Formula & Method & Remark & d$_{min}$(adatom–Se) at the lowest-energy adsorption site [Å] & Adsorption height at the most stable site, measured from the clean surface's topmost atom [Å] & Bader charge at the most stable site [e] & Size of the adatom's Hirshfeld spin moment at its lowest-energy binding site [μB] \\
\hline
single Zr atom adsorbed on monolayer MoSe$_2$ & r²SCAN+rVV10 & the adatom is metastable, as it's lower once it enters or rearranges the surface & 2.58 & 1.72 & 1.06 & 2.02 \\